Simulation summary

cubic CdAgCsH4 (F-43m) by DFT (r2SCAN) => average volume per atom 21.7 Å³/atom
triclinic YLuLi2O4 (P-1) by hybrid DFT (HSE06) => average volume per atom 10.7 Å³/atom
tetragonal Ag4Na3Te4 (P4mm) by r2SCAN+rVV10 => average volume per atom 26.5 Å³/atom
NaCuMn2O6 (P63/mcm) by DFT (r2SCAN) => average volume per atom 12.0 Å³/atom